formula; space group; case; theory; remark; result; experiment
LiYPdPb; F-43m; -; DFT (PBEsol); -; formation energy -0.7 eV/atom; -
Sc₂ZrN₃; Immm, #71; uniaxial [010] strain of -1.5%; DFT (PBEsol); -; volume 11 Å³/atom; -
MgLu₃O; Pm-3m, #221; biaxial ε∥ = +3%, (111) plane; PET-OMAD-S (machine-learned potential); -; "energy relative to the unstrained cell 17.08 meV/atom; mean in-plane stress, positive in tension 4.283 GPa"; -
LiCaCl₃; R3c, #161; -; MS0; -; hole mass (harmonic mean over directions) 1.475 m_e; -
In3GaAl2Sb6; Cm; -; MACE-MPA-0 (machine-learned potential); -; formation energy -0.1 eV/atom; -
NaAgCdGeSe4; I-4; +1% uniaxial strain along [100], other dimensions held; GW (G₀W₀@HSE06); -; calculated smallest direct gap 2.200 eV; -
FeSi; P6₃/mmc, #194; -; DFT (PBEsol); -; magnetic moment 0.6 μB/atom; FeSi (phase not stated): saturation moment per atom 0.1 μB (5 K, disordered alloy, per Fe atom, magnetisation measurements)
L12 Pt3Fe; Pm-3m; -; TM; -; "density of states within about 0.4 eV of the Fermi level 1.000 states/eV per atom; spin polarisation near the Fermi level -35.25 %; largest spin moment on one atom 3.303 μB"; ordered moment 3.3 μB (for Fe)
YNb₂Ru₃; P4/mmm, #123; -; rev-vdW-DF2; -; volume 17 Å³/atom; -
NiRh4Al5; P4/m; -; LAK; -; calculated band gap 0.0 eV; -
Te; Pm-3m, #221; at 1.5 GPa; DFT (PBEsol); doubtful; resistivity at 300 K 11 μΩ cm; -
CdB₂GeO₆; R-3, #148; -; DFT (PBEsol); -; bulk modulus 159 GPa; -
Sn3ZrSe8; P-3m1; -; rVV10; -; volume 27 Å³/atom; -
Rb₄AuHCl₂; P2/m, #10; -; r2SCAN0; -; calculated band gap 4.3 eV; -
Cs₃KLi₂P₂; Pm, #6; applied [001]–[010] shear of +3.38%; DFT (PBEsol); -; lowest optical phonon at the zone centre (negative if imaginary) 39.82 cm⁻¹; -
BaAg₂GeSSe₃; P1, #1; uniaxial [100] strain of +1%; DFT (r2SCAN); -; volume 26 Å³/atom; -